DFT results

[DD-PBE0 on HSE06 geometries] monoclinic HfO2 (P21/c), N on O's site next to interstitial Cu, charge -1, spin 1/2, on the O site with 4 Hf at a mean 2.20 Å, about C1 symmetry (remark: this charge is never the stable one): total net spin on copper atoms = 0.26 electrons, total net spin on hafnium atoms = 0.39 electrons, total net spin on nitrogen atoms = 0.01 electrons, total net spin on oxygen atoms = 0.34 electrons
[PBEsol on HSE06 geometries] hexagonal La₂O₃, substitutional copper on the lanthanum site, q = -1, S = 1/2, approximate Cs symmetry: total net spin on copper atoms = 0.52 electrons, total net spin on lanthanum atoms = 0.02 electrons, total net spin on oxygen atoms = 0.46 electrons